DFT results

glassy InGaZnO₄, O atom (bonded to 1 Ga and 2 Zn; 3.96 Å from the defect) at an O vacancy holding one H (charge -1; as H on metal; the missing O was bonded to 1 In, 1 Ga and 2 Zn; nearest metals Ga at 2.0 Å, In at 2.1 Å, Zn at 2.3 Å, Zn at 2.4 Å and In at 3.6 Å) by r2SCAN meta-GGA (remark: such values missed their lab check; a learned potential made the glass; it may ionize in a larger cell; metals trap two of the electrons, and in HSE06 such forms are almost never as stable as charge +1) => C_Q(¹⁷O) 5.45 MHz, ηQ 0.85
a-In-Ga-O (cation ratio In:Ga = 1:1), O atom (bonded to 2 In and 1 Ga; 3.55 Å from the defect) at an O vacancy (charge +2; the missing O was bonded to 1 In and 2 Ga; nearest metals Ga at 1.9 Å, In at 2.5 Å, Ga at 2.7 Å, In at 3.4 Å and Ga at 3.5 Å) by LAK on r2SCAN geometries (remark: such values missed their lab check; a learned potential made the glass; includes a lasting rearrangement of the glass) => C_Q(¹⁷O) 4.95 MHz